First-principles data

Formula & Space group & System & Method & Remark & Result \\
\hline
monoclinic HfO$_{2}$ & P2$_{1}$/c, monoclinic & H interstitial paired with Al replacing Hf, net spin 1 μB at charge +1 and 0 μB at charge 0 & HISS + one-dimensional multiphonon theory with HSE06 coupling & the same atoms are lower as another defect; the host also self-traps holes; such values missed their lab check badly, and real capture can be far faster & direct nonradiative multiphonon hole capture cross section at T = 300 K, initial charge state 0 3.3e-15 cm² \\
4H-SiC & P6$_{3}$mc, hexagonal & S replacing C, on the hexagonal site of C, net spin 0 μB at charge +2 and 1 μB at charge +1 & DD-r2SCAN + one-dimensional multiphonon theory with HSE06 coupling & from an extrapolated curve; near or past the s-wave limit, so it only shows fast capture; such values missed their lab check badly, and real capture can be far faster & electron capture cross section by direct multiphonon emission at 300 K for the defect in charge state +2 1.2e-13 cm² \\
β-Si$_{3}$N$_{4}$ & - & Ta replacing Si, net spin 0 μB at charge -1 and 1 μB at charge -2 & DD-r2SCAN + one-dimensional multiphonon theory with HSE06 coupling & the spin is unsure; other routes probably dominate; such values missed their lab check badly, and real capture can be far faster & electron capture cross section by direct multiphonon emission at 300 K for the defect in charge state -1 6.8e-21 cm² \\